First-principles data

- AlGa3P2Sb2 (space group C2): PET-OMAD-S+D3(BJ) (machine-learned potential) formation energy -0.21 eV/atom
- Al3PSb2 (space group Imm2): r2SCAN+D3(BJ) (remark: doubtful: it includes the strain energy of another functional's geometry) formation energy -0.34 eV/atom
- HfSi2C3 (space group Pmm2): GGA-PBEsol formation energy -0.05 eV/atom
- TiZrTa2N4 (space group Pmm2): vdW-DF3-opt2 (remark: doubtful: it includes the strain energy of another functional's geometry) formation energy -1.60 eV/atom
- Ba2SrCaC4O12 (space group Pm): mBEEF formation energy -2.54 eV/atom
- ScTi2RuN (space group I4/mcm): rev-vdW-DF2 (remark: doubtful: it includes the strain energy of another functional's geometry) formation energy -1.07 eV/atom
- TaNbW2Mo8 (space group P-1): PET-OMAD-S (machine-learned potential) formation energy -0.07 eV/atom
- SnPbSi2O8 (space group Cmm2): SCAN (remark: doubtful: it includes the strain energy of another functional's geometry) formation energy -2.05 eV/atom
- LiAgAl2Se4 (space group I-42m): SCAN (remark: doubtful: it includes the strain energy of another functional's geometry) formation energy -0.95 eV/atom
- LaAlGe (space group I4_1md): LDA formation energy -0.75 eV/atom
- Sn3S2BrCl (space group Cm): r2SCAN-L (remark: doubtful: it includes the strain energy of another functional's geometry) formation energy -0.68 eV/atom
- Nb3MoC2N2 (space group Pmm2): mBEEF (remark: doubtful: it includes the strain energy of another functional's geometry) formation energy -0.61 eV/atom
- BaCuP (space group P6_3/mmc): LDA formation energy -0.79 eV/atom
- Pd3Ge2 (space group P-3m1): r²SCAN formation energy -0.31 eV/atom
- MgPbSn4S6 (space group P2/m): AM05 (remark: doubtful: it includes the strain energy of another functional's geometry) formation energy -0.52 eV/atom
- Cs2GeF2Cl4 (space group I4/mmm): HSE (remark: doubtful: it includes the strain energy of another functional's geometry) formation energy -1.96 eV/atom
- BiCuSeTe (space group R-3m): MACE-MPA-0 (machine-learned potential) formation energy -0.21 eV/atom
- Gd2La2O3N (space group Pm): GGA-PBEsol formation energy -2.67 eV/atom
- In2O3 (space group P6_3/mmc): RPA@r2SCAN formation energy -1.77 eV/atom [experimental value: In2O3 (Ia-3): formation enthalpy = -927.4 kJ/mol (298 K)]
- Hf2Zr2O (space group P4/mmm): LAK formation energy -1.14 eV/atom
- orthorhombic CsPbBr3: optPBE-vdW formation energy -1.62 eV/atom
- Li2BiSbS4 (space group P2/m): SevenNet-0 (machine-learned potential) formation energy -0.70 eV/atom
- InMnP (space group P4/nmm): LDA (remark: doubtful: it includes the strain energy of another functional's geometry) formation energy -0.17 eV/atom
- PdNi2Zn (space group P4/mmm): GGA-PBEsol formation energy -0.16 eV/atom